Task: estimate the r2SCAN result for a Br substitutional on C ($\mathrm{Br_{C}}$) (4-fold site) in rhombohedral Al$_8$C$_3$N$_4$ (#166) (1-in-9 replacement).
Answer: ΔE$_{sub}$ 3.95 eV

Q: What does OFR2 give for monoclinic YSc$_2$Te$_4$ (001) (#12) (19.2 Å thick film)?
A: The computed band-gap energy is 0.00 eV.

Q: What does r2SCAN give for monoclinic ordered AgIn$_{0.5}$Ga$_{0.5}$SeTe (100) (#5) (6.2 Å thick film) (remark: doubtful: the cells may differ in a second way, such as a distortion that only some of them made, so their differences needn't come from the stated change)?
A: The ionization energy is 5.51 eV.

Q: What does LDA give for a Sb substitutional on Te ($\mathrm{Sb_{Te}}$) in tetragonal ordered KLiSe$_{0.5}$Te$_{0.5}$ (#99) (1-in-4 replacement) (remark: doubtful)?
A: The net spin magnetic moment per cell is 0.320 μ_B and the maximum site-projected spin moment is 0.077 μ_B.

Task: estimate the MACE-MPA-0 (machine-learned potential) result for Ti4Mn4VFe3Al4 (P-43m).
Answer: formation enthalpy -0.33 eV per atom

Task: estimate the r2SCAN result for tetragonal BaScAu (100) (#129) (12.0 Å thick film).
Answer: surface energy per unit area 0.74 J m⁻²

Q: What does HSE06 give for cubic TiCu$_5$ (#216)?
A: The Voigt-Reuss-Hill Poisson ratio ν$_{VRH}$ is 0.304, the longitudinal wave speed c$_L$ in a polycrystal is 5.262 km/s, the polycrystalline transverse sound velocity is 2.792 km/s and the θ$_D$^el is 396.6 K.

Q: What does SevenNet-l3i5 (machine-learned potential) give for neutral F in an interstitial position ($\mathrm{F_{i}}$) in monoclinic ordered Mg$_{0.75}$Cd$_{0.125}$Zn$_{0.125}$O (#12) (32-atom supercell, elemental reference states)?
A: The formation energy is 0.28 eV.

Task: estimate the HSE06 result for orthorhombic Ag$_5$Sn (#65).
Answer: near-Fermi-level density of states (DOS, window half-width ≈ 0.2 eV) 0.234 states/eV per atom

Task: estimate the BEEF-vdW result for a thin (10$\bar{1}$0)-oriented layer of Mn$_2$Ge (~14 Å thick, outermost Mn replaced by Fe).
Answer: net magnetic moment μ 1.54 μ_B/atom

Q: What does HSE06 give for a (010) film of Li2PbO3 (about 14 Å thick, with Zr for the outermost Pb)?
A: The ionization energy is 6.52 eV.

Q: What does PBEsol give for Fe substituting for Ni in Rh7Ni2 (P-31m) (1 in 6)?
A: The near-Fermi-level density of states (DOS, window half-width ≈ 0.4 eV) is 1.493 states/eV per atom, the spin polarization around the Fermi energy is 3.60 %, the net spin magnetic moment per cell is 5.33 μ_B and the maximum site-projected spin moment is 2.766 μ_B.